Computed values

formula & system & theory & remark & oxygen-17 quadrupolar coupling C_Q [MHz] \\
\hline
amorphous InGaZnO4 & O atom (bonded to 1 Ga and 3 Zn; 3.35 Å from the defect) at interstitial H (charge -1; as a hydroxyl; nearest metals Ga at 2.4 Å, Ga at 2.5 Å, Ga at 2.7 Å, In at 2.8 Å and Ga at 2.9 Å) & LAK on r2SCAN geometries & such values missed their lab check; a learned potential made the glass; it may ionize in a larger cell; metals trap two of the electrons, and in HSE06 such forms are almost never as stable as charge +1 & -3.14 \\